Within SevenNet-l3i5 (machine-learned potential), ordered SnGe0.5Si1.5N4 (#6) ((001) plane strained biaxially by +2.4%) is found to have a strain-induced change in total energy of 11.34 meV/atom and an avg. in-plane stress (+ = tension) of 5.768 GPa.